## mixed-valence perovskite CsAuI3
DFT-PBE results
calculated largest Eg near the Fermi energy: 0.892 eV
calculated highest occupied to lowest unoccupied eigenvalue gap: 0.786 eV
experiment: band gap 1.31 eV (mixed-valence double perovskite, direct)

## GeSc2Te4 (space group I-4m2), (100) surface, 8.9 Å film
DFT-PBE results
mean NN distance: 2.827 Å
distance between the top and bottom atomic planes of the slab: 6.920 Å
minimum interatomic distance: 2.761 Å

## ZnGeNAs (space group P3m1), neutral Ge vacancy, 36-atom cell
DFT-PBE results
remark: doubtful: the moment doesn't fit the electron count, so bands are partly filled on this k-mesh
net spin magnetic moment per cell: 1.658 μ_B
maximum atom-resolved spin moment: 0.581 μ_B

## trigonal CoNiCu (space group P3m1, No. 156)
PET-OMat-S (machine-learned potential) results
Voigt–Reuss–Hill shear modulus: 75.36 GPa
aggregate Young's modulus Y (VRH): 198.0 GPa
elastic tensor component C11: 311.6 GPa
elastic tensor component C12: 129.1 GPa
elastic tensor component C13: 98.58 GPa
elastic tensor component C33: 319.4 GPa

## tetragonal Fe2Pt8Co5Ni (space group I-42m, No. 121)
DFT (LDA) results
remark: doubtful: it includes the strain energy of another functional's geometry
mixing energy relative to FePt4Ni3 and FePt4Co3 in the P-4m2 structure: 0.004 meV atom⁻¹

## tetragonal SrTiO3 (space group I4/mcm), neutral O vacancy (6-fold site), 40-atom cell, from the pure elements
revTPSS results
remark: doubtful: it includes the strain energy of another functional's geometry
ΔEf: 5.51 eV

## SnGe (space group Fmmm), (100) surface, 5.5 Å film
DFT-PBE results
surface energy per unit area: 0.38 J m-2

## gamma-AlH3 (010), 11.1 Å film
DFT (LDA) results
remark: doubtful: it includes the strain energy of another functional's geometry
surface energy per unit area: 0.55 J m-2

## rhombohedral ordered Si0.5Ge0.25Sn0.25 (11-20) (space group R3m, No. 160), 10.3 Å film, hydrogen-capped
DFT-PBE results
ionization energy: 4.54 eV

## rhombohedral ordered Al1.5Ga0.5O3 (space group R3, No. 146), neutral V_Al (site 3 of 3), 40-atom cell, from the pure elements
DFT-PBEsol results
ΔEf: 12.30 eV

## hexagonal MoB2 (10-10) (space group P63/mmc, No. 194), 10.1 Å film
DFT-PBE results
remark: doubtful: it includes the strain energy of another functional's geometry
surface energy per unit area: 2.83 J m-2

## tetragonal NaAgPtH4 (space group I-4m2, No. 119)
DFT-r2SCAN results
volume per atom: 11.6 A^3/atom

## monoclinic In2GaSb2As (010) (space group Cm, No. 8), 6.7 Å film
DFT-PBE results
mean NN distance: 2.629 Å
distance between the top and bottom atomic planes of the slab: 5.155 Å
minimum interatomic distance: 2.450 Å

## hexagonal ordered Ta0.5Nb0.5N (space group P-6, No. 174)
DFT (LDA) results
electronic DOS in a window of about ±0.4 eV centered on the Fermi energy: 0.130 states/eV per atom

## monoclinic ScNb3Re2 (space group Cm, No. 8), Mg_Sc, 1 in 6
DFT-PBE results
unit cell dimension a: 9.295 Å
unit-cell parameter b: 5.297 Å
c: 5.469 Å
average bond length at the dopant site (16 nearest neighbors): 3.173 Å
lattice volume change on a per-atom basis: -0.295 %

## CoPdAs (space group Pnma), (010) surface, 5.5 Å film
DFT-PBE results
electronic DOS in a window of about ±0.2 eV centered on the Fermi energy: 0.767 states/eV per atom